Simulation summary

MgMn<sub>2</sub>SbN [P4/mmm]; DFT-r2SCAN; largest atomic magnetic moment: 3.69 μB; magnetisation μ<sub>0M</sub>: 0.00 T; Fermi-level spin polarization magnitude: 0.00 %; FM stabilisation energy against the most favourable competing order: -315 meV per magnetic atom
Sr<sub>4</sub>TaP [P2<sub>1</sub>/m]; DFT-r2SCAN (remark: the magnetic order is undecided); largest atomic magnetic moment: 0.06 μB; magnetisation μ<sub>0M</sub>: 0.00 T; Fermi-level spin polarization magnitude: 10 %